## Ca2Bi2AlBO8 [Cm, No. 8]
PBEsol results
remark: doubtful: the cell and its end members may not have kept one structure
CaBiBO4–CaBiAlO4 mixing energy (C2/m endmembers as reference): 20.23 meV per atom